DFT results

- Zn2SeO in #115: LDA (remark: doubtful: it includes the strain energy of another functional's geometry) energy of mixing from ZnSe and ZnO in the F-43m structure 165.6 meV/atom